DFT results

Task: estimate the r2SCAN+U+rVV10 result for CoSiC4O4F3 (Cmce).
Answer: average Co Bader charge 0.36 e, average Si Bader charge 2.70 e, average C Bader charge 1.05 e, average O Bader charge -1.17 e and average F Bader charge -0.87 e